Calculated properties

When the V<sub>Ga</sub>-Te<sub>As</sub> associate in zinc blende AsGa (charge -1, spin 1/2, about Cs symmetry, nucleus: As with 4 Ga at 2.45 to 2.48 Å, 4.06 Å from the atom with the most spin, mean of 2 alike) is calculated with hybrid DFT (HSE06) (remark: sensitive to the k-mesh), the quadrupole coupling constant e²qQ/h of ⁷⁵As is 13.6 MHz, the asymmetry of the EFG tensor is 0.56, the site spin magnetisation (Voronoi-cell integration) is 0.047 electrons, the spin-up minus spin-down s occupation in the atom's PAW sphere is 0.001 electrons and the p contribution to the site's PAW-sphere spin magnetisation is 0.028 electrons.